| compound | case | method | remark | net number of Ru atoms deposited per unit area per cycle at 100 °C [atoms/nm²] | net number of Ru atoms deposited per unit area per cycle at 200 °C [atoms/nm²] | net number of Ru atoms deposited per unit area per cycle at 300 °C [atoms/nm²] | net number of Ru atoms deposited per unit area per cycle at 400 °C [atoms/nm²] |
|---|---|---|---|---|---|---|---|
| thermal ALD of Ru on Ru(10-15) from Ru(acac)3, then Al(CH3)3 | doses: 10 Pa for 2 s then 100 Pa for 10 s, with 5 s purges, acac: acetylacetonate | a mean-field microkinetic model on rev-vdW-DF2 (worse than guessing on published processes) | this model missed its lab check; every site acts as a step edge in the model; the precursor already loosens a ligand as it lands; the model has no sink for the precursor's carbon, so any that stays limits growth; no growth of Ru, with solid C favoured; that may be false, as this functional puts deposition too far uphill | 0.00 | 0.00 | 0.00 | 0.00 |